DFT results

According to PBE, cubic YZrPt₄ (space group F4̄3m, #216) (at 15 GPa) has a density of electronic states g(E) within roughly 0.2 eV on either side of the Fermi level of 0.572 states/eV per atom.
According to r2SCAN, Nb₂CAs MAX phase (+1.5% biaxial strain in the (0001) plane) has a density of electronic states g(E) within roughly 0.2 eV on either side of the Fermi level of 0.315 states/eV per atom, a strain energy per atom of 6.761 meV per atom and a mean in-plane stress σ∥ (positive = tensile) of 5.170 GPa.
At the PBE level, tetragonal ZrCuSn₂ (space group P4/nmm, #129) shows a density of electronic states g(E) within roughly 0.2 eV on either side of the Fermi level of 0.501 states/eV per atom.
At the rSCAN level, monoclinic Nb₂W₂Mo (space group C2/m, #12) (-3% biaxial strain in the (001) plane) shows a density of electronic states g(E) within roughly 0.2 eV on either side of the Fermi level of 0.463 states/eV per atom.